Simulation summary

crystal; space group; system; method; remark; binding energy of the complex for (Si_Hf-Y_Hf)′′ formed from Si_Hf′ + Y_Hf′ (energy released on pairing) [eV]
monoclinic HfO2; P21/c; Si on Hf's site next to Y on Hf's site; r²SCAN; some electrons of Si_Hf–Y_Hf(-2) may be the host's own; 0.07